Calculated properties

With transition-state theory on rev-vdW-DF2//r²SCAN+rVV10 (no better than guessing on published processes), we obtain for the initial uptake of tricarbonyl(trimethylenemethane)ruthenium after the inhibitor methanethiol (100 Pa; a full layer wherever it stays) on bare TiN(100) versus amorphous SiO2 with 4.1 OH per nm² (precursor partial pressure 10 Pa) (remark: this method missed its lab check on sticking probabilities; first steps on ideal surfaces, not a film's selectivity; one patch of a glass that a learned potential made; the limits are for a further step that takes 1 s or no time; the reference surface relaxed to a lower form; the slab has a lower form; this approach missed its lab check on selectivity; uptake on TiN(100) is rough) a lower bound on log₁₀(r_TiN(100)/r_SiO2) at 150 °C of -16.6, a lower bound on log₁₀(r_TiN(100)/r_SiO2) at 250 °C of -13.8, a lower bound on log₁₀(r_TiN(100)/r_SiO2) at 350 °C of -11.7, an upper-bound log10 uptake-rate ratio TiN(100)/SiO2 at 150 °C of -13.5, an upper-bound log10 uptake-rate ratio TiN(100)/SiO2 at 250 °C of -8.9 and an upper-bound log10 uptake-rate ratio TiN(100)/SiO2 at 350 °C of -5.6.